We ran DFT-r2SCAN on Hf4NbVGe4 [P4/m, tetragonal] and found that its DOS within ~0.4 eV of E$_F$ is 0.497 states/eV per atom and its mixing energy relative to Hf$_2$NbGe$_2$ and Hf$_2$VGe$_2$ in the P4/mbm structure is 4.379 meV per atom. When the (001) surface of BaNiSn [P2$_1$3] (13.7 Å thick film) is calculated with DFT-r2SCAN, the workfunction is 2.99 eV.